## In2Ga3YN6 in P3m1, -0.75% (0001) biaxial strain
PBEsol results
E(ε) − E(0): 1.377 meV atom⁻¹
average of the two in-plane principal stresses (tension taken as positive): -2.023 GPa

## Hf2SSeTe2 in P3m1, P3m1 order with 40% unlike pairs
PBE+D3(BJ) results
density of electronic states g(E) within roughly 0.4 eV on either side of the Fermi level: 0.224 states/eV per atom
energy relative to the P3m1 ordering with 20% unlike pairs: -1.079 meV atom⁻¹

## ScAlN2 in P-4m2
PW91 results
volume: 13 Å3/atom

## Ge4P2BrCl, isolated sheet, uniaxial strain εyy = +3%, y in-plane and ⊥ shortest lattice vector
PBEsol results
me*: 0.52 m_0

## SnSiO4 in I4_1md, +1.2% (001) biaxial strain
MACE-MPA-0 (machine-learned potential) results
E(ε) − E(0): 2.604 meV atom⁻¹
average of the two in-plane principal stresses (tension taken as positive): 3.260 GPa

## ZrNbSe4 in P-3m1
PBE results
density of electronic states g(E) within roughly 0.4 eV on either side of the Fermi level: 0.402 states/eV per atom

## W3Mo2CrN6 in C2/m, -1.2% (001) biaxial strain
PBE results
computed Eg: 0.0 eV

## ZnHgSTe in Pmm2
PBEsol results
volume: 26 Å3/atom

## PbSi4Ge5 in I-4m2, +1% biaxial strain in the (001) plane
GFN1-xTB (tight binding) results
remark: doubtful: the gap is so narrow that the bands may be crossed or inverted
computed Eg: 0.1 eV

## Ru2CuAl6 in C2/m
r2SCAN results
volume: 14 Å3/atom

## PtNi3 in Cmmm
PBE results
magnetization M: 0.6 μB/atom
observed: Ni0.75Pt0.25 (alloy): saturation moment per atom 0.44 μB

## InGa2AlO6 in R3
PBE results
mass density: 6.009 g/cm3
mean nearest-neighbor separation: 1.953 Å
lattice parameter a: 5.143 Å
unit cell dimension c: 13.65 Å
⟨d⟩ from the In site to its 6 NNs: 2.198 Å

## HfGe2SiO8 in Pmmm
HSE06@PBE results
computed Eg: 3.5 eV

## GaIn5N6 in P3m1, +1.2% axial strain in the [0001] direction
PBEsol results
E(ε) − E(0): 1.288 meV atom⁻¹
axial stress under uniaxial loading (tensile positive): 2.442 GPa

## TaW2Ge3Si3 in I4mm
PET-OMat-S (machine-learned potential) results
bulk modulus K: 179 GPa

## NbSnPtS6 in Cm, -1.6% biaxial strain in the (010) plane
vdW-DF-cx results
computed Eg: 0.0 eV

## SnPbGe2Si16 in Pm, +1.5% (001) biaxial strain
PW91 results
computed Eg: 0.0 eV

## GeBi2Te4, isolated sheet, uniaxially strained by -1% along a shortest lattice vector
r2SCAN results
mean nearest-neighbor separation: 3.015 Å
thickness excluding van der Waals radii: 11.37 Å
shortest Ge nearest-neighbour distance: 2.828 Å
longest center-to-vertex distance in the Ge coordination polyhedron: 2.847 Å
resulting in-plane strain in the transverse direction: 0.298 %

## tetragonal HfO2, -2% (110) biaxial strain
WC results
E(ε) − E(0): 12.99 meV atom⁻¹
average of the two in-plane principal stresses (tension taken as positive): -10.21 GPa

## Cd3ZnS4 in Pm, +1% (001) biaxial strain
PBEsol results
lattice parameter a: 7.080 Å
unit-cell parameter b: 4.062 Å
unit cell dimension c: 13.31 Å
mass density: 4.675 g/cm3
mean nearest-neighbor separation: 2.442 Å
shortest Cd nearest-neighbour distance: 2.502 Å

## Ba2TiPbO6 in Amm2
PBE results
formation energy: -2.4 eV per atom

## Ge3Si3N8 in Pm
MS2 results
computed min. direct gap: 3.455 eV

## Nb3WO8 in C2/m, +1.5% uniaxial strain along [010]
SevenNet-0 (machine-learned potential) results
remark: doubtful: it relaxed to a cell whose proportions differ from the given one's by over 8%
E(ε) − E(0): 0.877 meV atom⁻¹
axial stress under uniaxial loading (tensile positive): 1.533 GPa

## BaSnZr2O6 in P4/mmm
HSE06@PBE results
computed Eg: 4.3 eV